Computed values

an extra Zn atom in amorphous Si2N2O, charge +1, Fermi level at mid-gap, mean over cells' lowest sites by r²SCAN (remark: not checked against measurements; a learned potential made the glass; the guest binds to a flaw of the glass in some cells) → solution energy (against bulk Zn) 2.02 eV, solution energy (against a free Zn atom) 0.54 eV
Y-doped Cu(111)/bcc Ta(110) coincidence interface, substituting for Cu 3.1 Å from the interface plane, one solute atom per 0.78 nm², matched at 14:10 surface cells, rotated by 10.2°, Ta strained by 3.1% and -2.7% by r²SCAN (remark: not checked against measurements; an idealized interface, with no sites tried inside the Ta) → segregation energy from a substitutional site in bulk Cu (negative if bound) -0.52 eV